Calculated properties

Task: estimate the PBE0-D3(BJ) result for the gas-phase reaction B(NEt2)3 → B(NEt2)2 + NEt2 (remark: not checked against measurements).
Answer: bond dissociation enthalpy at 298 K 427.7 kJ/mol and reaction entropy at 298 K and 1 bar 230 J/(mol K)

Q: What does PBE0-D3(BJ) give for the gas-phase reaction MoF3Cl2 → MoF2Cl2 + F?
A: The bond dissociation enthalpy at 298 K is 350.2 kJ/mol and the reaction entropy at 298 K and 1 bar is 146 J/(mol K).

Q: What does r2SCAN-D4//PBE0-D3(BJ) give for the gas-phase reaction CuCl(PEt3) → CuCl + PEt3 (remark: this method missed its lab check)?
A: The bond dissociation enthalpy at 298 K is 258.8 kJ/mol.

Q: What does ωB97M-V//PBE0-D3(BJ) give for the gas-phase reaction ZnMe(SiH3) → ZnMe + SiH3?
A: The bond dissociation enthalpy at 298 K is 294.0 kJ/mol, the Gibbs energy of reaction at 298 K and 1 bar is 252 kJ/mol, the Gibbs energy of reaction at 500 K and 1 bar is 222 kJ/mol and the Gibbs energy of reaction at 700 K and 1 bar is 193 kJ/mol.

Q: What does PBE0-D3(BJ) give for the gas-phase reaction TaMeF4 → TaMeF3 + F?
A: The bond dissociation enthalpy at 298 K is 576.8 kJ/mol and the reaction entropy at 298 K and 1 bar is 148 J/(mol K).

Q: What does ωB97M(2)//PBE0-D3(BJ) give for the gas-phase reaction Ge(OMe)4 → Ge(OMe)3 + OMe (remark: not checked against measurements)?
A: The bond dissociation enthalpy at 298 K is 384.3 kJ/mol.

Q: What does ωB97M-V//PBE0-D3(BJ) give for the gas-phase reaction HfCl(NH2)3 → HfCl(NH2)2 + NH2 (remark: not checked against measurements)?
A: The bond dissociation enthalpy at 298 K is 447.3 kJ/mol, the Gibbs energy of reaction at 298 K and 1 bar is 398 kJ/mol, the Gibbs energy of reaction at 500 K and 1 bar is 365 kJ/mol and the Gibbs energy of reaction at 700 K and 1 bar is 334 kJ/mol.

Q: What does PBE0-D3(BJ) give for the gas-phase reaction Si(NH2)(OMe)3 → Si(OMe)3 + NH2 (remark: not checked against measurements)?
A: The bond dissociation enthalpy at 298 K is 463.7 kJ/mol and the reaction entropy at 298 K and 1 bar is 163 J/(mol K).

Q: What does CCSD(T)//PBE0-D3(BJ) give for the gas-phase reaction PdMe2(cod) → PdMe2 + cod (cod: 1,5-cyclooctadiene) (remark: not checked against measurements)?
A: The bond dissociation enthalpy at 298 K is 174.4 kJ/mol.

Task: estimate the PBE0-D3(BJ) result for the gas-phase reaction CoCp(CO)(PF3) → CoCp(PF3) + CO (remark: this method missed its lab check).
Answer: bond dissociation enthalpy at 298 K 142.8 kJ/mol and reaction entropy at 298 K and 1 bar 172 J/(mol K)

Q: What does ωB97M-V//PBE0-D3(BJ) give for the gas-phase reaction BiMe2(NEtMe) → BiMe2 + NEtMe (remark: not checked against measurements)?
A: The bond dissociation enthalpy at 298 K is 173.4 kJ/mol, the Gibbs energy of reaction at 298 K and 1 bar is 115 kJ/mol, the Gibbs energy of reaction at 500 K and 1 bar is 76 kJ/mol and the Gibbs energy of reaction at 700 K and 1 bar is 38 kJ/mol.

Q: What does ωB97M-V//PBE0-D3(BJ) give for the gas-phase reaction SiF3(acac) → SiF2(acac) + F (acac: acetylacetonato)?
A: The bond dissociation enthalpy at 298 K is 492.5 kJ/mol, the Gibbs energy of reaction at 298 K and 1 bar is 453 kJ/mol, the Gibbs energy of reaction at 500 K and 1 bar is 424 kJ/mol and the Gibbs energy of reaction at 700 K and 1 bar is 395 kJ/mol.

Q: What does r2SCAN-D4//PBE0-D3(BJ) give for the gas-phase reaction PMe2(iPr) → PMe2 + iPr?
A: The bond dissociation enthalpy at 298 K is 254.4 kJ/mol.

Task: estimate the CCSD(T)//PBE0-D3(BJ) result for the gas-phase reaction TiF2Cl2 → TiF2Cl + Cl.
Answer: bond dissociation enthalpy at 298 K 379.4 kJ/mol

Task: estimate the ωB97M(2)//PBE0-D3(BJ) result for the gas-phase reaction AlCpMe2 → AlCpMe + Me (remark: not checked against measurements).
Answer: bond dissociation enthalpy at 298 K 328.5 kJ/mol

Q: What does ωB97M(2)//PBE0-D3(BJ) give for the gas-phase reaction YFCl2 → YCl2 + F (remark: not checked against measurements)?
A: The bond dissociation enthalpy at 298 K is 651.3 kJ/mol.

Q: What does CCSD(T)//PBE0-D3(BJ) give for the gas-phase reaction SiH3(iPr-amd) → SiH3 + iPr-amd (iPr-amd: N,N'-diisopropylacetamidinato) (remark: not checked against measurements)?
A: The bond dissociation enthalpy at 298 K is 378.8 kJ/mol.

Q: What does r2SCAN-D4//PBE0-D3(BJ) give for the gas-phase reaction V(NtBu)(OEt)3 → V(NtBu)(OEt)2 + OEt (remark: not checked against measurements)?
A: The bond dissociation enthalpy at 298 K is 364.7 kJ/mol.

Q: What does CCSD(T)//PBE0-D3(BJ) give for the gas-phase reaction SnMe3(GeH3) → SnMe3 + GeH3?
A: The bond dissociation enthalpy at 298 K is 276.0 kJ/mol.

Q: What does ωB97M(2)//PBE0-D3(BJ) give for the gas-phase reaction Ge(SiCl3)Cl3 → GeCl3 + SiCl3?
A: The bond dissociation enthalpy at 298 K is 292.5 kJ/mol.

Q: What does r2SCAN-D4//PBE0-D3(BJ) give for the gas-phase reaction BMe(OH)2 → B(OH)2 + Me (remark: not checked against measurements)?
A: The bond dissociation enthalpy at 298 K is 407.8 kJ/mol.

Task: estimate the ωB97M-V//PBE0-D3(BJ) result for the gas-phase reaction SbMe2(OEt) → SbMe2 + OEt (remark: not checked against measurements).
Answer: bond dissociation enthalpy at 298 K 285.8 kJ/mol, Gibbs energy of reaction at 298 K and 1 bar 232 kJ/mol, Gibbs energy of reaction at 500 K and 1 bar 193 kJ/mol and Gibbs energy of reaction at 700 K and 1 bar 155 kJ/mol

Task: estimate the CCSD(T)//PBE0-D3(BJ) result for the gas-phase reaction MoFCl5 → MoCl5 + F.
Answer: bond dissociation enthalpy at 298 K 259.0 kJ/mol

Task: estimate the PBE0-D3(BJ) result for the gas-phase reaction NbF5(thf) → NbF5 + THF (thf: tetrahydrofuran) (remark: not checked against measurements).
Answer: bond dissociation enthalpy at 298 K 100.8 kJ/mol and reaction entropy at 298 K and 1 bar 164 J/(mol K)

Task: estimate the ωB97M(2)//PBE0-D3(BJ) result for the gas-phase reaction Sc(allyl)3 → Sc(allyl)2 + allyl (remark: not checked against measurements).
Answer: bond dissociation enthalpy at 298 K 304.3 kJ/mol

Q: What does PBE0-D3(BJ) give for the gas-phase reaction SbH → Sb + H?
A: The bond dissociation enthalpy at 298 K is 241.1 kJ/mol and the reaction entropy at 298 K and 1 bar is 83 J/(mol K).

Q: What does ωB97M(2)//PBE0-D3(BJ) give for the gas-phase reaction AsMe2(NCO) → AsMe2 + NCO (remark: not checked against measurements)?
A: The bond dissociation enthalpy at 298 K is 348.6 kJ/mol.

Q: What does ωB97M(2)//PBE0-D3(BJ) give for the gas-phase reaction Si(allyl)F3 → SiF3 + allyl (remark: not checked against measurements)?
A: The bond dissociation enthalpy at 298 K is 355.5 kJ/mol.

Task: estimate the r2SCAN-D4//PBE0-D3(BJ) result for the gas-phase reaction Si(NEtMe)(OMe)3 → Si(NEtMe)(OMe)2 + OMe (remark: not checked against measurements).
Answer: bond dissociation enthalpy at 298 K 473.5 kJ/mol

Task: estimate the PBE0-D3(BJ) result for the gas-phase reaction Mo(iPrCp)2H2 → Mo(iPrCp)2H + H (remark: not checked against measurements).
Answer: bond dissociation enthalpy at 298 K 269.2 kJ/mol and reaction entropy at 298 K and 1 bar 124 J/(mol K)

Q: What does r2SCAN-D4//PBE0-D3(BJ) give for the gas-phase reaction YCp2Ph → YCp2 + Ph (remark: not checked against measurements)?
A: The bond dissociation enthalpy at 298 K is 321.7 kJ/mol.

Q: What does ωB97M-V//PBE0-D3(BJ) give for the gas-phase reaction TiCl3(OSiH3) → TiCl2(OSiH3) + Cl?
A: The bond dissociation enthalpy at 298 K is 366.3 kJ/mol, the Gibbs energy of reaction at 298 K and 1 bar is 319 kJ/mol, the Gibbs energy of reaction at 500 K and 1 bar is 287 kJ/mol and the Gibbs energy of reaction at 700 K and 1 bar is 255 kJ/mol.